According to PBEsol on HSE06 geometries, gold incorporated on the gallium sublattice in cubic GaP (charge -1, spin 1/2, about Cs symmetry, nucleus: P with 4 Ga at 2.36 to 2.38 Å, 7.69 Å from the atom with the most spin, mean of 2 alike) (remark: the isotropic part lacks core polarization; in a test radical the isotropic part was over 25% off the all-electron value) has an isotropic component of the phosphorus-31 hyperfine tensor of 28.5 MHz and a ³¹P anisotropic hyperfine coupling constant b (A∥ = a + 2b) of 9.86 MHz.